crystal; case; method; remark; result
amorphous In-Ga-Zn oxide (In:Ga:Zn = 5:1:6); "Ga atom (bonded to 4 O; 3.94 Å from the defect) at an O vacancy (charge +2; the missing O was bonded to 2 In and 1 Ga; nearest metals In at 2.2 Å, Ga at 2.5 Å, Zn at 3.2 Å, Zn at 3.3 Å and In at 3.3 Å)"; HSE06 on r2SCAN geometries; "such values missed their lab check; a learned potential made the glass; includes a lasting rearrangement of the glass"; ⁷¹Ga quadrupolar coupling constant C_Q 12.4 MHz
amorphous In-Ga-Zn-O (In:Ga:Zn = 2:1:2); "Ga atom (bonded to 4 O; to 5 O without the defect; 2.43 Å from the defect) at an O vacancy holding one H (charge +1; as H on metal; the missing O was bonded to 2 In, 1 Ga and 1 Zn; nearest metals Zn at 1.9 Å, In at 2.2 Å, Ga at 2.4 Å, In at 2.6 Å and Zn at 3.1 Å)"; r²SCAN; "such values missed their lab check; a learned potential made the glass"; "⁷¹Ga quadrupolar coupling constant C_Q -25.0 MHz; η_Q 0.81"
amorphous InGaZnO₄ (a-InGaZnO₄); "Ga atom (bonded to 4 O; 2.57 Å from the defect) at an O vacancy (charge +2; the missing O was bonded to 2 Ga and 1 Zn; nearest metals Zn at 1.6 Å, Ga at 2.3 Å, Ga at 2.3 Å, Ga at 2.6 Å and Ga at 3.2 Å)"; LAK on r2SCAN geometries; "such values missed their lab check; a learned potential made the glass"; ⁷¹Ga quadrupolar coupling constant C_Q 26.1 MHz
amorphous In-Ga-Zn-O (In:Ga:Zn = 1:3:2); "Ga atom (bonded to 4 O; 2.47 Å from the defect) at interstitial H (charge +1; as a hydroxyl; nearest metals Ga at 2.5 Å, Zn at 2.6 Å, Zn at 2.6 Å, Zn at 2.7 Å and Zn at 2.7 Å)"; r²SCAN; "such values missed their lab check; a learned potential made the glass"; "⁷¹Ga quadrupolar coupling constant C_Q 20.6 MHz; η_Q 0.42"
non-crystalline Ga-Zn oxide of metal composition Ga:Zn = 1:1; "Ga atom (bonded to 4 O; 2.68 Å from the defect) at interstitial H (charge -1; as a hydroxyl; nearest metals Ga at 2.4 Å, Zn at 2.4 Å, Ga at 2.7 Å, Ga at 2.8 Å and Ga at 2.8 Å)"; HSE06 on r2SCAN geometries; "such values missed their lab check; a learned potential made the glass; metals trap two of the electrons, and in HSE06 such forms are almost never as stable as charge +1; includes a lasting rearrangement of the glass"; ⁷¹Ga quadrupolar coupling constant C_Q 7.5 MHz
amorphous In-Ga-Zn oxide (In:Ga:Zn = 4:2:3); "Ga atom (bonded to 4 O; 3.78 Å from the defect) (the lower in coupling of 2 such) at an O vacancy (charge 0; the missing O was bonded to 2 In and 1 Ga; nearest metals Ga at 1.4 Å, In at 1.8 Å, In at 2.3 Å, Zn at 2.7 Å and Zn at 3.4 Å)"; LAK on r2SCAN geometries; "such values missed their lab check; a learned potential made the glass"; ⁷¹Ga quadrupolar coupling constant C_Q 11.2 MHz
amorphous In-Ga-Zn-O (In:Ga:Zn = 1:2:1); "Ga atom (bonded to 5 O; 3.58 Å from the defect) at an O vacancy holding two H (charge +2; as one H on metal and a hydroxyl; the missing O was bonded to 1 Ga and 3 Zn; nearest metals Zn at 1.8 Å, Zn at 1.9 Å, Zn at 2.1 Å, Ga at 2.4 Å and In at 3.4 Å)"; r²SCAN; "such values missed their lab check; a learned potential made the glass"; "⁷¹Ga quadrupolar coupling constant C_Q 11.5 MHz; η_Q 0.80"
non-crystalline Ga-Zn oxide of metal composition Ga:Zn = 5:1; "Ga atom (bonded to 5 O; 3.98 Å from the defect) at an O vacancy holding one H (charge +1; as H on metal; the missing O was bonded to 3 Ga; nearest metals Ga at 2.0 Å, Ga at 2.4 Å, Ga at 2.5 Å, Ga at 3.1 Å and Zn at 3.5 Å)"; LAK on r2SCAN geometries; "such values missed their lab check; a learned potential made the glass; the sign means little, as η is near 1"; ⁷¹Ga quadrupolar coupling constant C_Q 11.7 MHz
amorphous Ga₂O₃ (a-Ga₂O₃); "Ga atom (bonded to 5 O; 3.86 Å from the defect) at an O vacancy (charge 0; the missing O was bonded to 3 Ga; nearest metals Ga at 1.6 Å, Ga at 1.6 Å, Ga at 1.9 Å, Ga at 3.4 Å and Ga at 3.5 Å)"; r²SCAN; "such values missed their lab check; a learned potential made the glass"; "⁷¹Ga quadrupolar coupling constant C_Q 25.3 MHz; η_Q 0.61"
amorphous In-Ga-Zn-O (In:Ga:Zn = 1:1:2); "Ga atom (bonded to 4 O; 3.13 Å from the defect) at interstitial H (charge -1; as H on metal; nearest metals Zn at 1.7 Å, In at 1.9 Å, Zn at 2.3 Å, Zn at 2.9 Å and Ga at 3.1 Å)"; LAK on r2SCAN geometries; "such values missed their lab check; a learned potential made the glass; usually not the lowest form at this charge; includes a lasting rearrangement of the glass"; ⁷¹Ga quadrupolar coupling constant C_Q 16.3 MHz
amorphous In-Ga-Zn-O (In:Ga:Zn = 2:2:1); Ga atom (bonded to 4 O at 1.81 to 1.89 Å) (the higher in coupling of 2 such), defect-free, quenched sample 6; r2SCAN with semicore states; "such values missed their lab check; a learned potential made the glass"; ⁷¹Ga quadrupolar coupling constant C_Q 23.4 MHz
non-crystalline In-Ga oxide of metal composition In:Ga = 3:1; "Ga atom (bonded to 5 O; to 4 O without the defect; 3.87 Å from the defect) at interstitial H (charge -1; as H on metal; nearest metals In at 1.8 Å, In at 1.9 Å, Ga at 2.8 Å, Ga at 3.0 Å and Ga at 3.7 Å)"; LAK on r2SCAN geometries; "such values missed their lab check; a learned potential made the glass; usually not the lowest form at this charge"; ⁷¹Ga quadrupolar coupling constant C_Q -17.7 MHz
non-crystalline In-Ga oxide of metal composition In:Ga = 1:2; "Ga atom (neighbours O at 1.87, 1.88 and 1.92 Å; H at 1.54 Å; nearest metal In at 2.93 Å; 1.54 Å from the defect) at an O vacancy holding two H (charge 0; as two H on metals; the missing O was bonded to 1 In and 2 Ga; nearest metals Ga at 1.9 Å, In at 2.4 Å, In at 3.1 Å, Ga at 3.3 Å and Ga at 3.4 Å)"; LAK on r2SCAN geometries; "such values missed their lab check; a learned potential made the glass; includes a lasting rearrangement of the glass"; "⁷¹Ga quadrupolar coupling constant C_Q -33.3 MHz; η_Q 0.47"
non-crystalline Ga-Zn oxide of metal composition Ga:Zn = 2:1; "Ga atom (bonded to 4 O; 3.65 Å from the defect) at an O vacancy (charge 0; the missing O was bonded to 2 Ga and 1 Zn; nearest metals Ga at 1.5 Å, Ga at 1.7 Å, Zn at 2.2 Å, Ga at 3.2 Å and Ga at 3.3 Å)"; r²SCAN; "such values missed their lab check; a learned potential made the glass"; "⁷¹Ga quadrupolar coupling constant C_Q 17.1 MHz; η_Q 0.69"
amorphous In-Ga oxide (In:Ga = 2:1); "Ga atom (bonded to 4 O; 3.22 Å from the defect) at an O vacancy holding one H (charge +1; as H on metal; the missing O was bonded to 1 In and 2 Ga; nearest metals Ga at 2.1 Å, Ga at 2.5 Å, In at 3.1 Å, Ga at 3.2 Å and Ga at 3.6 Å)"; HSE06 on r2SCAN geometries; "such values missed their lab check; a learned potential made the glass; the sign means little, as η is near 1"; ⁷¹Ga quadrupolar coupling constant C_Q 15.5 MHz
amorphous In-Ga-Zn-O (In:Ga:Zn = 1:4:1); Ga atom (bonded to 6 O at 1.90 to 2.16 Å), defect-free, quenched sample 2; r²SCAN; "such values missed their lab check; a learned potential made the glass"; "⁷¹Ga quadrupolar coupling constant C_Q -21.4 MHz; η_Q 0.68"
amorphous In-Ga-Zn oxide (In:Ga:Zn = 2:1:1); Ga atom (bonded to 4 O at 1.82 to 1.85 Å), defect-free, quenched sample 4; HSE06 on r2SCAN geometries; "such values missed their lab check; a learned potential made the glass"; ⁷¹Ga quadrupolar coupling constant C_Q -7.8 MHz
amorphous In-Ga-Zn oxide (In:Ga:Zn = 3:1:2); "Ga atom (bonded to 4 O; 3.77 Å from the defect) at interstitial H (charge +1; as a hydroxyl; nearest metals Zn at 2.3 Å, Zn at 2.3 Å, In at 2.6 Å, In at 2.9 Å and In at 3.0 Å)"; HSE06 on r2SCAN geometries; "such values missed their lab check; a learned potential made the glass; the sign means little, as η is near 1"; ⁷¹Ga quadrupolar coupling constant C_Q 14.6 MHz
amorphous In-Ga-Zn-O (In:Ga:Zn = 3:2:1); "Ga atom (bonded to 4 O; 3.46 Å from the defect) at an O vacancy (charge +2; the missing O was bonded to 2 In and 1 Ga; nearest metals In at 2.0 Å, In at 2.4 Å, Ga at 2.6 Å, Ga at 3.0 Å and Ga at 3.4 Å)"; LAK on r2SCAN geometries; "such values missed their lab check; a learned potential made the glass"; ⁷¹Ga quadrupolar coupling constant C_Q 9.6 MHz
amorphous In-Ga-Zn-O (In:Ga:Zn = 2:3:1); Ga atom (bonded to 4 O at 1.83 to 1.90 Å), defect-free, quenched sample 1; r2SCAN with semicore states; "such values missed their lab check; a learned potential made the glass"; ⁷¹Ga quadrupolar coupling constant C_Q 7.9 MHz
amorphous In-Ga-Zn-O (In:Ga:Zn = 1:3:6); "Ga atom (with a share of the trapped electrons; neighbours O at 1.79, 1.85, 1.87 and 1.93 Å; nearest metal In at 3.05 Å; 2.28 Å from the defect) at an O vacancy (charge 0; the missing O was bonded to 2 In, 1 Ga and 1 Zn; nearest metals Zn at 1.8 Å, In at 1.8 Å, Ga at 2.3 Å, In at 2.6 Å and Zn at 3.3 Å)"; HSE06 on r2SCAN geometries; "such values missed their lab check; a learned potential made the glass; it may ionize in a larger cell"; "⁷¹Ga quadrupolar coupling constant C_Q 32.8 MHz; η_Q 0.44"